gaseous SbH2(NEt2)⁻, doublet, anion of: (diethylamido)dihydridoantimony; ωB97X-D3(BJ) (remark: the ion is at best metastable); Hirshfeld partial charge on antimony -0.17 e; q_min (Hirshfeld, one terminal H on central Sb) -0.18 e; maximum partial charge (Hirshfeld) of any monatomic H ligand on the central Sb -0.10 e; NEt2 ligand charge (Hirshfeld) -0.55 e; Hirshfeld spin population ρ_spin(Sb) 0.62; min ρ_spin(terminal H on central Sb, Hirshfeld) 0.02